First-principles data

[r²SCAN] GeSi₉C₄ in No. 8, substitutional Ga on the Si site (Ga_Si) (site 4 of 9), site fraction 1/18: density of states within about 0.4 eV of the Fermi energy = 0.096 states/eV per atom
[HSE] Sc₄AlInN₆(010) surface in No. 65, t_film = 20.2 Å: conduction band minimum below the vacuum level = 2.9 eV
[r²SCAN] Ga2NAs in P3m1, neutral Ga vacancy (4-fold site), 36-atom cell, from the pure elements: energy of formation = 1.1 eV
[HSE06@PBE] PtP₂SnSe₆ in No. 5, 2D slab, 1L nanosheet: calculated lowest direct band-gap energy E_dir = 1.596 eV